{"formula": "insertion reaction SiH(CH₃)₃ + SiF₂ → CH₃SiH(CH₃)SiF₂CH₃ in the gas phase", "xc": "transition-state theory with Eckart tunneling on ωB97M-V//ωB97X-D3(BJ)", "remark": "this method missed its lab check on rates; may be far slower at low pressure", "log10(k_∞/k_coll) at 100 °C": -24.9, "log10(k_∞/k_coll) at 200 °C": -20.9, "log10(k_∞/k_coll) at 300 °C": -18.2, "log10(k_∞/k_coll) at 400 °C": -16.3}
{"formula": "gas-phase formation of In(PH₂)Cl₂ and HCl from InCl₃ and PH₃ by protonolysis", "xc": "transition-state theory with Eckart tunneling on ωB97M-V//ωB97X-D3(BJ)", "remark": "this method missed its lab check on rates", "log10(k_∞/k_coll) at 100 °C": -12.6, "log10(k_∞/k_coll) at 200 °C": -10.8, "log10(k_∞/k_coll) at 300 °C": -9.6, "log10(k_∞/k_coll) at 400 °C": -8.7}
{"formula": "abstraction reaction RhCl(CO)₂ + GeH₃ → Rh(CO)₂ + GeH₃Cl in the gas phase", "xc": "transition-state theory with Eckart tunneling on ωB97M-V//ωB97X-D3(BJ)", "remark": "not checked against measurements; in ωB97M-V at 300 °C it's limited by collisions, so only an upper bound; overstated, as the saddle lies below the reactants", "log10(k_∞/k_coll) at 100 °C": 0.0, "log10(k_∞/k_coll) at 200 °C": 0.0, "log10(k_∞/k_coll) at 300 °C": 0.0, "log10(k_∞/k_coll) at 400 °C": 0.0}
{"formula": "the gas-phase ligand exchange Ti(CH3)2Cp2 + SiH3N(CH3)2 → Ti(N(CH3)2)(CH3)Cp2 + SiH3CH3", "xc": "transition-state theory with Eckart tunneling on ωB97M-V//ωB97X-D3(BJ)", "remark": "not checked against measurements", "log10(k_∞/k_coll) at 100 °C": -31.9, "log10(k_∞/k_coll) at 200 °C": -27.0, "log10(k_∞/k_coll) at 300 °C": -23.8, "log10(k_∞/k_coll) at 400 °C": -21.6}
{"formula": "gas-phase reaction Ru(C2H5)Cp(CO)2 + Si(CH3)(OSiH3)3 → Ru(CH3)Cp(CO)2 + Si(OSiH3)3(CH2CH3)", "case": "second reactant: a molecular model of a methyl; surface modeled: a low-k organosilicate", "xc": "transition-state theory with Eckart tunneling on ωB97M-V//ωB97X-D3(BJ)", "remark": "not checked against measurements; part of the path wasn't followed, so the barrier may be higher; another path may be far faster", "log10(k_∞/k_coll) at 100 °C": -47.7, "log10(k_∞/k_coll) at 200 °C": -39.3, "log10(k_∞/k_coll) at 300 °C": -33.8, "log10(k_∞/k_coll) at 400 °C": -29.9}
{"formula": "oxidative addition CoH(PF₃)₃(g) + H₂(g) → CoH₃(PF₃)₃(g)", "xc": "transition-state theory with Eckart tunneling on ωB97M-V//ωB97X-D3(BJ)", "remark": "this method missed its lab check on rates; in ωB97M-V at 300 °C it's limited by collisions, so only an upper bound; overstated, as the saddle lies below the reactants; may be far slower at low pressure", "log10(k_∞/k_coll) at 100 °C": 0.0, "log10(k_∞/k_coll) at 200 °C": 0.0, "log10(k_∞/k_coll) at 300 °C": 0.0, "log10(k_∞/k_coll) at 400 °C": 0.0}
{"formula": "SnCl₂ + SiF₄ → SnClF + SiClF₃ (gas-phase ligand exchange)", "xc": "transition-state theory with Eckart tunneling on ωB97M-V//ωB97X-D3(BJ)", "remark": "not checked against measurements", "log10(k_∞/k_coll) at 100 °C": -12.6, "log10(k_∞/k_coll) at 200 °C": -11.0, "log10(k_∞/k_coll) at 300 °C": -9.9, "log10(k_∞/k_coll) at 400 °C": -9.2}
{"formula": "gas-phase formation of Nb(CH₃O)(CH₃)₂Cl₂ and CH₄ from Nb(CH₃)₃Cl₂ and CH₃OH by protonolysis", "xc": "transition-state theory with Eckart tunneling on ωB97M-V//ωB97X-D3(BJ)", "remark": "this method missed its lab check on rates", "log10(k_∞/k_coll) at 100 °C": -10.3, "log10(k_∞/k_coll) at 200 °C": -9.4, "log10(k_∞/k_coll) at 300 °C": -8.7, "log10(k_∞/k_coll) at 400 °C": -8.2}
{"formula": "oxidative addition Mo(C₆H₆)(CO)₂(g) + H₂O(g) → MoH(C₆H₆)(OH)(CO)₂(g)", "xc": "transition-state theory with Eckart tunneling on ωB97M-V//ωB97X-D3(BJ)", "remark": "this method missed its lab check on rates; may be far slower at low pressure", "log10(k_∞/k_coll) at 100 °C": -9.9, "log10(k_∞/k_coll) at 200 °C": -8.7, "log10(k_∞/k_coll) at 300 °C": -7.9, "log10(k_∞/k_coll) at 400 °C": -7.3}
{"formula": "SiH₂ClCH₃ + Al(CH₃)₃ → SiH₂(CH₃)₂ + Al(CH₃)₂Cl (gas-phase ligand exchange)", "xc": "transition-state theory with Eckart tunneling on ωB97M-V//ωB97X-D3(BJ)", "remark": "not checked against measurements", "log10(k_∞/k_coll) at 100 °C": -16.8, "log10(k_∞/k_coll) at 200 °C": -14.5, "log10(k_∞/k_coll) at 300 °C": -13.0, "log10(k_∞/k_coll) at 400 °C": -11.9}
{"formula": "gas-phase protolysis WHCp2I + HI → WCp2I2 + H2", "xc": "transition-state theory with Eckart tunneling on ωB97M-V//ωB97X-D3(BJ)", "remark": "this method missed its lab check on rates", "log10(k_∞/k_coll) at 100 °C": -19.8, "log10(k_∞/k_coll) at 200 °C": -16.3, "log10(k_∞/k_coll) at 300 °C": -14.0, "log10(k_∞/k_coll) at 400 °C": -12.4}
{"formula": "insertion reaction NbF₅ + GeH₂ → Nb(GeH₂F)F₄ in the gas phase", "xc": "transition-state theory with Eckart tunneling on ωB97M-V//ωB97X-D3(BJ)", "remark": "this method missed its lab check on rates; in ωB97M-V at 300 °C it's limited by collisions, so only an upper bound; overstated, as the saddle lies below the reactants; may be far slower at low pressure", "log10(k_∞/k_coll) at 100 °C": 0.0, "log10(k_∞/k_coll) at 200 °C": 0.0, "log10(k_∞/k_coll) at 300 °C": 0.0, "log10(k_∞/k_coll) at 400 °C": -0.2}
{"formula": "Rh(CH₂CHCH₂)₃ + TiCl₄ → Rh(CH₂CHCH₂)₂Cl + Ti(CH₂CHCH₂)Cl₃ (gas-phase ligand exchange)", "xc": "transition-state theory with Eckart tunneling on ωB97M-V//ωB97X-D3(BJ)", "remark": "not checked against measurements; part of the path wasn't followed, so the barrier may be higher; a lower saddle may exist", "log10(k_∞/k_coll) at 100 °C": -14.1, "log10(k_∞/k_coll) at 200 °C": -12.5, "log10(k_∞/k_coll) at 300 °C": -11.5, "log10(k_∞/k_coll) at 400 °C": -10.7}
{"formula": "gas-phase formation of Sn(SiCl₃)Cl₃ and SiCl₄ from SnCl₄ and Si₂Cl₆ by silylation", "xc": "transition-state theory with Eckart tunneling on ωB97M-V//ωB97X-D3(BJ)", "remark": "not checked against measurements", "log10(k_∞/k_coll) at 100 °C": -42.7, "log10(k_∞/k_coll) at 200 °C": -34.9, "log10(k_∞/k_coll) at 300 °C": -29.8, "log10(k_∞/k_coll) at 400 °C": -26.2}
{"formula": "gas-phase abstraction Ru(cod)(CO)3 + Cl → Ru(cyclo[CH2CH2CHCHCH2CHCHCH])(CO)3 + HCl", "case": "cod: 1,5-cyclooctadiene", "xc": "transition-state theory with Eckart tunneling on ωB97M-V//ωB97X-D3(BJ)", "remark": "not checked against measurements; in ωB97M-V at 300 °C it's limited by collisions, so only an upper bound; overstated, as the saddle lies below the reactants", "log10(k_∞/k_coll) at 100 °C": 0.0, "log10(k_∞/k_coll) at 200 °C": 0.0, "log10(k_∞/k_coll) at 300 °C": 0.0, "log10(k_∞/k_coll) at 400 °C": 0.0}